First-principles data

Li8Po3Te (space group Pm-3m) by r²SCAN+rVV10 => hole mass (harmonic mean over directions) 0.408 m_e, energy of mixing from Li2Po and Li2Te in the Fm-3m structure 0.656 meV/atom
CdGa$_2$Se$_3$Te (space group P1, triclinic) by r²SCAN => hole mass (harmonic mean over directions) 0.345 m_e
AlInSSe$_2$ (space group Cc, monoclinic) by BEEF-vdW => hole mass (harmonic mean over directions) 0.869 m_e, shear modulus (Hill average) 15.16 GPa, Young's modulus (Hill average) 37.02 GPa, highest zone-centre vibration of the computed cell 474.2 cm⁻¹, energy of mixing from Al2SSe2 and In2SSe2 in the Cc structure 3.338 meV/atom, Poisson's ratio (Hill average) 0.221
KRbI$_2$O$_6$ (space group Pm, monoclinic) by GGA-PBEsol => hole mass (harmonic mean over directions) 0.524 m_e, highest zone-centre vibration of the computed cell 763.5 cm⁻¹